- CsAlS3 (cesium aluminum sulfide) [Cc, monoclinic]: DFT-HSE06 theoretical minimum direct energy gap 3.76 eV, theoretical band-gap energy (incl. SOC) 3.64 eV
- Sc2Ru5B2Sb [P4/mbm, tetragonal]: DFT-r2SCAN ρλ along the worst axis 28.1 ×10⁻¹⁶ Ω m²
- CuIn2SeS3 [P1, triclinic]: DFT-r2SCAN theoretical band gap Eg 0.0 eV
- La2RuIr3Ge4 [P-4m2]: DFT-r2SCAN G 50.6 GPa, elastic modulus 137 GPa, Poisson's coefficient ν 0.36, density 11.1 g/cm3, bulk modulus (K) 158 GPa, universal anisotropy index A^U 0.08
- La2Ru intermetallic [C2/m, monoclinic]: r2SCAN+rVV10 mean net atomic charge of La from Bader analysis 0.77 e, mean net atomic charge of Ru from Bader analysis -1.53 e
- Y2Ag2TeSe3 [Cm]: r2SCAN+rVV10 heat of formation -1.3 eV/atom
- BaTe2F10 [C2/c, monoclinic]: r2SCAN+rVV10 density of states effective mass of holes 6.6 m₀, VB effective density of states at 300 K 4.3e+20 cm⁻³, energy separation between the two highest valence bands 0.00 eV
- Cu2Au5Ga intermetallic [I4/mmm, tetragonal]: DFT-r2SCAN Cu 3d PDOS at EF (states/eV/Cu atom) 0.11, Au 5d PDOS at EF (states/eV/Au atom) 0.097, Ga 4s PDOS at EF (states/eV/Ga atom) 0.12, Ga 4p PDOS at EF (states/eV/Ga atom) 0.45
- Sr2MgN2 (strontium magnesium nitride) [Ibam, orthorhombic]: DFT-r2SCAN c-axis electron effective mass 0.37 m₀, b-axis electron effective mass 0.44 m₀, me*[100] 0.71 m₀
- BaYAgTe2S [Cmcm, orthorhombic]: r2SCAN+rVV10 main component Vzz of the EFG tensor at Ag -1.26 ×10²¹ V/m², EFG asymmetry parameter η at the Ag site 0.46, main component Vzz of the EFG tensor at Ba -1.75 ×10²¹ V/m², EFG asymmetry parameter η at the Ba site 0.13, magnitude of CQ(Ba) 9.98 MHz, highest nuclear quadrupole resonance frequency of barium 5.00 MHz
- NaCoMnSe3 (sodium cobalt manganese selenide) [P2_1/m, monoclinic]: DFT-r2SCAN heat of formation -0.8 eV/atom
- KAgBiF5 (potassium silver bismuth fluoride) [C2/c, monoclinic]: DFT-r2SCAN volume per atom 19 Å³ per atom